MgScHfFe (P4mm), (110) surface, 6.5 Å film by r2SCAN → mean NN distance 2.687 Å, vertical distance between the film's topmost and bottommost nuclei 4.709 Å, separation of the closest pair of atoms 2.486 Å
FeCoNi, (001) film, about 11 Å thick (on the ordered crystal's own axes), with Al for the outermost Fe by HISS → magnetic moment 1.5 μB/atom
TaSn<sub>2</sub>S<sub>2</sub>Se<sub>4</sub> (C2/m), nanosheet, 1 layer by r2SCAN+D3(BJ) → mean NN distance 2.579 Å, thickness excluding van der Waals radii 3.091 Å, cell length a 3.643 Å, b-axis lattice constant 19.90 Å
RhNi2Te6 (P-31m), (10-10) surface, 5.8 Å film by r2SCAN+rVV10 → surface energy 0.9 J/m²